Calculated properties

[DFT-r2SCAN] Ta2Nb2SiC2 (space group R3m), R3m chemical order, 14% hetero-pairs: calculated electronic band gap = 0.00 eV
[r²SCAN+SOC] Zn7Al (space group Fm-3m): E_form = 0.04 eV atom⁻¹
[r²SCAN+rVV10] AgSnGaF6 (space group P3), +1.5% equibiaxial strain in (0001): calculated minimum direct energy gap = 4.147 eV
[DFT (LDA)] MgHg3S4 (space group R3m), +3% equibiaxial strain in (11-20): V/N = 24.7 Å3/atom
[MS1] CaCu4In (space group F-43m), P = 6 GPa (remark: doubtful: the differences between the cells may be largely numerical noise or rounding): mean density of states in a window of roughly ±0.2 eV centred on EF = 0.449 states/eV per atom
[B1WC] AuAgS4 (space group P2/c), +2% equibiaxial strain in (001): calculated electronic band gap = 1.33 eV
[DFT-r2SCAN] SnSb2O6 (space group C2/c), -2.4% equibiaxial strain in (001): strain energy = 12.03 meV atom⁻¹, mean in-plane stress (negative in compression) = -6.172 GPa
[optPBE-vdW] RhNiSi3Ge (space group Cm) (remark: doubtful: it includes the strain energy of another functional's geometry): total energy with respect to the Pm-ordered phase = 8.839 meV atom⁻¹
[DFT-r2SCAN] Ag2CdGeS3Te (space group Pm): V/N = 25.1 Å3/atom
[SOGGA] Zr4HgC2Bi (space group P-6m2): mean density of states in a window of roughly ±0.2 eV centred on EF = 0.535 states/eV per atom
[DFT (LDA)] CuGaSi2O6 (space group R3), -1% equibiaxial strain in (0001): V/N = 8.6 Å3/atom
[r²SCAN+rVV10] Ge4Sb2S7 (space group R-3m), -3% uniaxial strain along [1-100], other dimensions held (remark: doubtful: the gap is so narrow that the bands may be inverted): CBM effective mass = 0.25 mₑ